Calculated properties

a short-circuited Mo(110)/Hf₀.₅Zr₀.₅O₂(001)/Mo(110) capacitor with a polar Pca2_1 film (8 cation planes thick, ordered alloy, bcc Mo strained to fit the film, abrupt single-domain model, polarization counted from cubic fluorite, with 1/2 N added for each outermost cation at its top interface, at the top electrode) was studied in RPBE on r2SCAN+rVV10 geometries (remark: the same calculation in r2SCAN+rVV10 missed its lab check; includes any change in the interface's bonding), where its electron barrier change ΔΦn upon polarization switching (away from the electrode minus toward it) equals -0.08 eV.
a short-circuited CoSi₂(111)/AlN(0001)/CoSi₂(111) capacitor with a wurtzite film and Si-terminated electrodes (8-cation-plane slab, CoSi₂ of the fluorite type strained in plane to fit the ferroelectric, abrupt interfaces, no domain walls) was studied in r2SCAN+rVV10 (remark: this method missed its lab check; an electrode reconstructed; includes any change in the interface's bonding), where its electron barrier change ΔΦn upon polarization switching (away from the electrode minus toward it) equals -0.47 eV, its ΔφBn on switching P from pointing toward the electrode to pointing away from it, scaled to the thick-film limit equals -0.47 eV and its effective screening length equals -0.015 Å.
a short-circuited TaC(111)/Al₀.₇₅Sc₀.₂₅N(0001)/TaC(111) capacitor with a wurtzite film and C-terminated electrodes (monodomain ordered-alloy ferroelectric (zigzag minority-cation chains) 8 cation layers thick, B1 TaC constrained to its in-plane lattice, abrupt interfaces) was studied in r2SCAN+rVV10 (remark: this method missed its lab check; includes any change in the interface's bonding), where its electron barrier change ΔΦn upon polarization switching (away from the electrode minus toward it) equals -0.76 eV, its ΔφBn on switching P from pointing toward the electrode to pointing away from it, scaled to the thick-film limit equals -0.73 eV and its effective screening length equals -0.027 Å.
Within PBEsol with a finer k-mesh on r2SCAN+rVV10 geometries, tetragonal (P4mm) PbTiO₃(001) sandwiched between short-circuited Pt(001) electrodes (17 cation planes with TiO₂ outermost, ε_biaxial = -1%, Pt in the fcc structure strained to the film's in-plane cell, sharp-interface monodomain model) (remark: the same calculation in r2SCAN+rVV10 missed its lab check; includes any change in the interface's bonding) is found to have an electron barrier change ΔΦn upon polarization switching (away from the electrode minus toward it) of 0.08 eV.